DFT results

A neutral Mn-on-Au antisite (site 3 of 4) in MnAu9Ag2 (P4/mmm) (24-atom cell, from the pure elements) was studied in r²SCAN (remark: not the ground state), where its defect formation energy equals -0.5 eV.

Within vdW-DF2, Mg₄AuZn₃ (R3̄m) is found to have a mean density of states in a window of roughly ±0.4 eV centred on EF of 0.340 states/eV per atom.